We ran DFT-HSE06 on tetragonal Hf4NiAl in I422 and found that its mean atomic volume is 19.1 Å^3/atom. We ran DFT-r2SCAN on tetragonal Mg2GeSe4 in I-42m and found that its εs is 7.4. When orthorhombic RaAu2Cl6 in Immm is calculated with vdW-DF-cx, the density of states within about 0.2 eV of the Fermi energy is 0.169 states/eV per atom. When B4N2PAs in P3m1 (+0.75% shear strain between [11-20] and [0001]) is calculated with DFT-PBEsol, the lowest ω_opt(Γ) (< 0 if imaginary) is 127.0 cm⁻¹. When hexagonal TiRuWN3 in P-6 is calculated with DFT-HSE06 (remark: doubtful: it includes the strain energy of another functional's geometry), the enthalpy of formation is -0.46 eV per atom. When rhombohedral La2Ge2Se in R-3m is calculated with DFT-HSE06, the mean atomic volume is 25.8 Å^3/atom. We ran sX-LDA on Eu2SeTe in Pmmn and found that its magnetic moment is 3.50 μB per atom. We ran revTPSS on Ti2WSi2 in P4/mbm and found that its mean atomic volume is 14.4 Å^3/atom. When HfPd5Zn in P4/mmm is calculated with DFT-PBEsol, the density of states within about 0.2 eV of the Fermi energy is 0.543 states/eV per atom, the Hill shear modulus is 61.83 GPa, the VRH-averaged elastic modulus E is 164.8 GPa, the single-crystal elastic constant C11 is 233.3 GPa, the single-crystal elastic constant C12 is 121.8 GPa and the single-crystal elastic constant C13 is 141.6 GPa. When monoclinic Sr4GeTeI2 in P2/m is calculated with DFT-PBEsol, the mean atomic volume is 37.0 Å^3/atom. We ran HSEsol on tetragonal GdSnN in P4/nmm (at 1 GPa) and found that its magnetic moment is 2.19 μB per atom. We ran PET-OMAD-S (machine-learned potential) on orthorhombic TlInS in Cmcm (-0.8% biaxial strain in the (001) plane) and found that its mean atomic volume is 26.3 Å^3/atom.